Simulation summary

TiN(111) with θ(O) = 1 at the next N sites and θ(H) = 1/3 on top of the O, bis(acetylacetonato)dicarbonylruthenium adsorbed, in-plane cell area 1.62 nm², pressure of the gas 10 Pa; transition-state theory on optB88-vdW//r2SCAN+rVV10 (remark: not checked against measurements); log10 θeq of the intact molecule at 250 °C, neglecting reactions -6.3
bare Ru(0001), imidazole adsorbed, 1.01 nm² cell, gas at 10 Pa; transition-state theory on rev-vdW-DF2//r2SCAN+rVV10 (remark: this method missed its lab check on desorption); log10 θeq of the intact molecule at 250 °C, neglecting reactions 0.0
amorphous HfO2 film surface with an areal OH density of 6.7/nm², diethylzinc adsorbed on a full inhibitor layer of aniline (bound by aniline + OH* → C6H6N* + H2O; 4.2 per nm²), in-plane cell area 1.19 nm², pressure of the gas 10 Pa; transition-state theory on r2SCAN+rVV10 (remark: not checked against measurements; one patch of a glass that a learned potential made; with estimated vibrations); log10 θeq of the intact molecule at 250 °C, neglecting reactions -7.8
W (110), bare, triisobutylaluminium adsorbed on a full inhibitor layer of aniline (bound by aniline → C6H6N* + ½ H2; 2.7 per nm²), less one molecule per cell,, in-plane cell area 1.48 nm², pressure of the gas 10 Pa; transition-state theory on rev-vdW-DF2//r2SCAN+rVV10 (remark: not checked against measurements; with estimated vibrations); log10 θeq of the intact molecule at 250 °C, neglecting reactions -1.3